Within HSE06 hybrid DFT, LaNb2Ru3 (P4/mmm, tetragonal) (remark: without LO-TO splitting) is found to have a highest phonon wavenumber at q = 0 (without LO–TO splitting) of 292 1/cm.
Within DFT (PBEsol), AgCuGeS4Zn (I-4, tetragonal) (+2.25% shear strain between [110] and [001]) (remark: without LO-TO splitting) is found to have a highest phonon wavenumber at q = 0 (without LO–TO splitting) of 362 1/cm.
Ca2ScSe3 (C2/m) was studied in r²SCAN-L, where its DOS near E_F (about ±0.4 eV) equals 0.459 states/eV per atom.
Within HSE06 hybrid DFT, IrPZr (F-43m, cubic) is found to have a computed minimum vertical band gap of 1.604 eV.
AuCuPt4Sn2 (Amm2, orthorhombic) was studied in HSE06 hybrid DFT, where its formation enthalpy equals -0.38 eV/atom.
Au4Cd2Sn3BiSb2 (I-42m) was studied in DFT (PBEsol) (remark: without LO-TO splitting), where its highest phonon wavenumber at q = 0 (without LO–TO splitting) equals 141 1/cm.
Within r2SCAN meta-GGA, AlBi2O6Sc (R3, rhombohedral) (+0.75% biaxial strain in the (0001) plane) is found to have an energy difference ΔE with respect to the unstrained lattice of 1.405 meV atom⁻¹ and a mean in-plane stress σ_∥ (positive = tensile) of 2.395 GPa.
diindium trioxide (In2O3) (Pnnm, orthorhombic) was studied in vdW-DF3-opt2, where its computed VBM–CBM gap equals 0.56 eV. In experiments on In2O3 (cubic, Ia-3), the band gap is 2.8 eV.
Cd2Li2PSb (R3m, rhombohedral) was studied in r2SCAN meta-GGA, where its formation enthalpy equals -0.50 eV/atom.
CoMn2Pt9 (P-3m1, trigonal) was studied in HSE06 hybrid DFT (remark: not the ground state), where its cell volume per atom equals 14.9 Å³/atom.
GaNi2Pd (P4/mmm, tetragonal) (on the lattice of PdNi2Al) was studied in rMS-RPBEl, where its net spin moment equals 0.23 μ_B/atom.
Within DFT (PBEsol), AgAuCl4Zn (I-4, tetragonal) is found to have a cell volume per atom of 24.6 Å³/atom.
Within HSE06 hybrid DFT, CoGeNiZn (I-4m2, tetragonal) is found to have a formation enthalpy of -0.04 eV/atom.
Within MACE-MPA-0 (machine-learned potential), Y3HfAl8 (P3m1) is found to have a Voigt–Reuss–Hill shear modulus of 62.49 GPa, a Hill Young's modulus E_H of 152.1 GPa, an elastic tensor component C11 of 177.1 GPa, an elastic tensor component C12 of 45.16 GPa, an elastic tensor component C13 of 53.02 GPa and an elastic tensor component C33 of 150.8 GPa.
As4CdGeHgSn (I-4, tetragonal) was studied in DFT (PBEsol), where its cell volume per atom equals 26.6 Å³/atom.
Within v2-sregTM, Al2Ga3N4P (R3m, rhombohedral) (-1% biaxial strain in the (10-10) plane) is found to have a DOS near E_F (about ±0.2 eV) of 0.068 states/eV per atom.
Within evGW@r²SCAN, tricalcium dinitride (Ca3N2) (P-3m1, trigonal) (+1.2% biaxial strain in the (10-10) plane) is found to have a computed VBM–CBM gap of 2.96 eV. In experiments on unstrained Ca3N2 (α, anti-bixbyite, Ia-3), the band gap is 1.55 eV.
Within r2SCAN meta-GGA, CHfTeZr (P63mc, hexagonal) is found to have a cell volume per atom of 17.9 Å³/atom.
Within MACE-MPA-0 (machine-learned potential), GaNSr (P4/nmm, tetragonal) (-3% uniaxial strain along [100]) is found to have an energy difference ΔE with respect to the unstrained lattice of 4.177 meV atom⁻¹ and a σ (uniaxial, tension positive) of -2.330 GPa.
Within MACE-MPA-0 (machine-learned potential), AuBr2Cs3 (I4/mmm, tetragonal) is found to have a Voigt–Reuss–Hill shear modulus of 3.67 GPa, a Hill Young's modulus E_H of 9.59 GPa, an elastic tensor component C11 of 13.04 GPa, an elastic tensor component C12 of 8.41 GPa, an elastic tensor component C13 of 2.86 GPa and an elastic tensor component C33 of 20.61 GPa.
Within LAK, VPd5 (Cmmm) is found to have a net spin moment of 0.25 μ_B/atom.
GeO4Ti (I-4m2, tetragonal) (-2% biaxial strain in the (001) plane) was studied in DFT-LDA, where its cell volume per atom equals 10.8 Å³/atom.
Within LDA+SOC, Li2TlPO4 (I-42m) (-0.5% uniaxial strain along [100]) is found to have a computed minimum vertical band gap of 3.090 eV.
Within optB88-vdW, Cu3V (Pm-3m, cubic) (on the lattice of VIr3) (remark: without LO-TO splitting) is found to have a highest phonon wavenumber at q = 0 (without LO–TO splitting) of 198 1/cm.